r2SCAN gives Ni substituting for Si at the metastable form of the coincidence interface of Si-terminated NiSi2(111) with N-terminated TiN(111) (antisite defect on an Si site 2.8 Å off the interface plane, 1 antisite per 0.88 nm², 7:12 surface-cell ratio, 10.9° in-plane rotation, TiN under -2.8% and -2.8% strain) (remark: not checked against measurements; an idealized interface, with no sites tried inside the TiN; the clean interface may be only metastable) an E_seg relative to a substitutional site in bulk NiSi₂ (negative if bound) of 1.59 eV. r2SCAN predicts that S-for-Si substitution at the Σ5 (210)[001] STGB of fluorite NiSi₂ (segregation site: most open Si, boundary area per solute atom = 1.30 nm²) (remark: not checked against measurements) has an E_seg relative to a substitutional site in bulk NiSi₂ (negative if bound) of -1.06 eV. r2SCAN predicts that Ni substituting for Si at the metastable form of the coincidence interface of Si-terminated NiSi2(111) with O-terminated α-quartz SiO2(0001) (antisite defect on an Si site 3.5 Å off the interface plane, 1 antisite per 0.88 nm², 7:4 surface-cell ratio, 19.1° in-plane rotation, SiO₂ under 2.4% and 2.4% strain) (remark: not checked against measurements; an idealized interface, with no sites tried inside the SiO2; the partner has distorted; the clean interface may be only metastable) has an E_seg relative to a substitutional site in bulk NiSi₂ (negative if bound) of 1.56 eV.